At the PBEsol + transition-state theory with r2SCAN vibrations level, surface V_Si on IrSi(011) (MnP prototype, Si termination) (bulk-terminated, minimum-surface-energy termination) (remark: the same calculation in r2SCAN missed its lab check on pure metals' adatoms; the perfect crystal would probably distort at 0 K; a lower path may exist; the crystal distorts easily, so it may depend on the cell; may not be converged with the cell's size) shows a log10 of the surface mass-transport diffusivity δD (cm³/s) at 100 °C along [100], stoichiometric crystal of -60.7, a log10 of the surface mass-transport diffusivity δD (cm³/s) at 300 °C along [100], stoichiometric crystal of -42.3 and a log10 of the surface mass-transport diffusivity δD (cm³/s) at 400 °C along [100], stoichiometric crystal of -37.2.
At the RPBE + transition-state theory with r2SCAN vibrations level, the Ni adatom on Si-terminated fluorite NiSi2(111) (bulk-terminated, minimum-surface-energy termination) (remark: the same calculation in r2SCAN missed its lab check on pure metals' adatoms; which defect holds an off-stoichiometry is unsure; a lower path may exist; this ideal face wouldn't be stable in equilibrium) shows a lg(δD) for surface mass transport, δD in cm³/s, T = 100 °C, stoichiometric crystal of -39.9, a lg(δD) for surface mass transport, δD in cm³/s, T = 300 °C, stoichiometric crystal of -28.8 and a lg(δD) for surface mass transport, δD in cm³/s, T = 400 °C, stoichiometric crystal of -25.8.